Within HSE06, Ag$_3$Pt (Pm$\bar{3}$m, No. 221) (biaxially strained by +2% in the (111) plane, cell otherwise fixed) is found to have an average DOS within approximately ±0.2 eV of the Fermi level of 0.244 states/eV per atom, a mean Fermi speed of 11.32 10⁵ m/s, a strain energy E$_s$ of 10.72 meV per atom and an average in-plane stress (tensile positive) of 4.860 GPa.
HfSnTe4 (P3m1) was studied in HSE12+SOC, where its average DOS within approximately ±0.2 eV of the Fermi level equals 0.109 states/eV per atom.